When RhCu2Ag (P2/m) is calculated with DFT-LDA (remark: doubtful: it includes the strain energy of another functional's geometry), the mixing enthalpy with respect to Cmmm RhCu3 and Cmmm RhAg3 is 81.86 meV atom⁻¹.